First-principles data

We ran r2SCAN+rVV10 on YAsOSe₂ (space group #129) and found that its electron DOS mass mde is 1.3 mₑ, its Nc at 300 K is 3.6e+19 per cm³, its gap to the next-higher conduction band is 0.00 eV, its hole effective mass is 0.047 mₑ, its mdh* is 0.49 mₑ and its effective density of states in the valence band at 300 K is 8.6e+18 per cm³. We ran DFT-r2SCAN on CsTcF5 (space group Pmc21) and found that its electron DOS mass mde is 19 mₑ, its Nc at 300 K is 2e+21 per cm³, its CB1–CB2 separation within the CBM spin channel is 0.06 eV, its mdh* is 41 mₑ, its effective density of states in the valence band at 300 K is 6.6e+21 per cm³ and its energy separation to the next valence band of the same spin is 0.00 eV. When FeU₂S₅ (space group #15) is calculated with DFT-r2SCAN, the electron DOS mass mde is 19 mₑ, the Nc at 300 K is 2.1e+21 per cm³, the CB1–CB2 separation within the CBM spin channel is 0.01 eV, the hole effective mass is 4.3 mₑ, the mdh* is 5.6 mₑ and the effective density of states in the valence band at 300 K is 3.3e+20 per cm³. When Rb2K2SI2 (space group I4/mmm) is calculated with r2SCAN+rVV10, the electron DOS mass mde is 0.39 mₑ, the Nc at 300 K is 6.2e+18 per cm³, the gap to the next-higher conduction band is 1.29 eV, the hole effective mass is 1.6 mₑ, the mdh* is 4.8 mₑ and the effective density of states in the valence band at 300 K is 2.7e+20 per cm³.